According to r²SCAN+rVV10, P-3m1 SrMg2Sb2(0001) on R-3m Bi2Se3(0001) has a work of separation W_sep of 0.419 J/m2, a minimum interfacial distance of 2.84 Å and an interface dipole of -0.503 eV.

At the r²SCAN+rVV10 level, Cmc21 Ag2GeS3(100) on P21/c HfO2(11-1) shows a work of separation W_sep of 0.444 J/m2, a minimum interfacial distance of 2.34 Å and an interface dipole of 0.355 eV.

According to r²SCAN+rVV10, a RbNdSe₂(10-14)/Ge(100) stack has a work of separation W_sep of 0.782 J/m2, a minimum interfacial distance of 2.54 Å and an interface dipole of -1.28 eV.

At the r²SCAN+rVV10 level, P42/mnm MgF2(110) on P-4m2 AlInAs2(100) [zincblende (110)] shows a work of separation W_sep of 0.426 J/m2, a minimum interfacial distance of 1.83 Å and an interface dipole of 0.235 eV.

At the r²SCAN+rVV10 level, a Ti₃Al(20-21)/HgCdTe₂(100) [zincblende (110)] stack (remark: this method failed a lab check: work of separation) shows a work of separation W_sep of 2.12 J/m2.

At the r²SCAN+rVV10 level, I4/mcm Ta2B(001) on Pm-3m SrTiO3(100) (remark: this method failed a lab check: work of separation) shows a work of separation W_sep of 3.03 J/m2.

According to r²SCAN+rVV10, a Hf₃Te₂(001)/Ir(100) stack has a work of separation W_sep of 2.02 J/m2, a minimum interfacial distance of 2.59 Å and a contact potential difference of -1.53 eV.

According to r²SCAN+rVV10, a Ti₃AlN(100)/α-W(110) stack has a work of separation W_sep of 4.21 J/m2, a minimum interfacial distance of 2.53 Å and a contact potential difference of -0.867 eV.